{"formula": "Y3Pd4Ga4", "sg": "C2/m", "xc": "HSE", "N(E) within ~0.4 eV of E_F [states/eV per atom]": 0.441}
{"formula": "Mn2Fe3Ge3", "sg": "R-3m", "xc": "TM", "remark": "doubtful: it includes the strain energy of another functional's geometry", "Mn5Ge3–Fe5Ge3 mixing energy (Im-3m endmembers as reference) [meV per atom]": -43.18}